formula & case & method & remark & result \\
\hline
clean (100)-oriented tungsten surface & one impact of a neutral 25 eV He atom, target at 0 K, bombarded at normal incidence, line of incidence 1.19 Å from W in the surface plane and 1.11 Å from W 1.5 Å beneath it, depth zero at the highest host atom, negative on the vacuum side & r2SCAN molecular dynamics & one trajectory, not a mean & projectile depth at 0.4 fs -3.27 Å; projectile depth at 2.2 fs -2.62 Å; projectile depth at 4.1 fs -1.97 Å; projectile depth at 6 fs -1.32 Å; projectile depth at 8 fs -0.68 Å; projectile depth at 10.2 fs -0.06 Å \\
clean (111)-oriented platinum surface & one impact of a neutral 6.8 eV Xe atom, 45° off-normal incidence, aimed along a line 1.69 Å from one top-layer Pt atom and 0.41 Å from another, substrate temperature 0 K, depths relative to the highest substrate atom, negative above it & r2SCAN molecular dynamics & one trajectory, not a mean & projectile depth at 109.1 fs -2.05 Å; projectile depth at 135.6 fs -2.03 Å; projectile depth at 187.1 fs -2.45 Å; projectile depth at 236.4 fs -3.09 Å; projectile depth at 285.7 fs -3.76 Å; projectile depth at 335.2 fs -4.41 Å \\
graphite(0001) & one impact of a neutral 36 eV Ar atom, incident along the normal, aimed at a point 0.1 Å from the highest C atom, on a line that passes 0.10 Å from C at the top and 1.36 Å from C at the top, slab at 0 K, depths below the host's highest atom, negative above it & r2SCAN molecular dynamics & one trajectory, not a mean & projectile depth at 1 fs -3.42 Å; projectile depth at 5.9 fs -2.77 Å; projectile depth at 10.9 fs -2.12 Å; projectile depth at 16.2 fs -1.48 Å; projectile depth at 21.7 fs -0.99 Å; projectile depth at 24.6 fs -0.82 Å \\
rearranged amorphous Si3N4 with NH2 and NH groups & one impact of a neutral 5 eV H atom, 0° off-normal, 0 K slab, initial line of flight 1.12 Å from N (z = 4.2 Å) and 0.41 Å from Si (z = 5.2 Å), depth z positive into the slab from the outermost host atom & r2SCAN molecular dynamics & one trajectory, not a mean; a learned potential made the glass & projectile depth at 55.4 fs -2.59 Å \\
bare (100) face of Si with tilted dimers in p(2×2) periodicity & one impact of a neutral 25 eV Ar atom, incident along the normal, aimed at a point 0.1 Å from the middle of the widest gap between the top atoms, on a line that passes 2.00 Å from Si 1.4 Å below the top and 0.10 Å from Si 2.7 Å below the top, slab at 0 K, at the moment of the greatest force on the projectile & r2SCAN molecular dynamics & the slab is thin for this impact; one trajectory, not a mean & projectile position along the inward surface normal, with the highest host atom as zero 1.30 Å \\